First-principles data

DFT-r2SCAN run on Si vacancy-3H complex in the near-interface region of SiO2 on Si(001) (model no. 2), 2.7 Å deep in Si, measured from interface 1 (remark: one site in one model; this method missed its lab check) finished: Si-H bond distance, charge state 0 = 1.500 Å, Si-H stretch harmonic vibrational frequency in the 0 charge state = 2111 cm⁻¹, anharmonically corrected Si-H stretching frequency, q = 0 = 2032 cm⁻¹, harmonic Si–D stretching frequency, charge state 0 = 1519 cm⁻¹, anharmonic Si-deuterium stretching vibrational frequency in the 0 charge state = 1478 cm⁻¹
DFT-r2SCAN run on N vacancy with added H and F near the interface of Si3N4 on the polar faces of GaN, GaN(0001)/a-Si3N4, Ga face, interface 1, distance 1.2 Å into a-Si3N4 (remark: one site in one model; this method missed its lab check) finished: Si-H bond distance, charge state +1 = 1.451 Å, Si-H stretch harmonic vibrational frequency in the +1 charge state = 2461 cm⁻¹, anharmonically corrected Si-H stretching frequency, q = +1 = 2421 cm⁻¹, harmonic Si–D stretching frequency, charge state +1 = 1770 cm⁻¹, anharmonic Si-deuterium stretching vibrational frequency in the +1 charge state = 1749 cm⁻¹
DFT-r2SCAN run on Si dangling bond (backed by three O) with added H near the interface of SiO2 on Si0.75Ge0.25(001) strained to Si, 3.6 Å into the a-SiO2 from interface 2 (remark: one site in one model; this method missed its lab check) finished: Si-H bond distance, charge state 0 = 1.466 Å, Si-H stretch harmonic vibrational frequency in the 0 charge state = 2301 cm⁻¹, anharmonically corrected Si-H stretching frequency, q = 0 = 2235 cm⁻¹, harmonic Si–D stretching frequency, charge state 0 = 1656 cm⁻¹, anharmonic Si-deuterium stretching vibrational frequency in the 0 charge state = 1621 cm⁻¹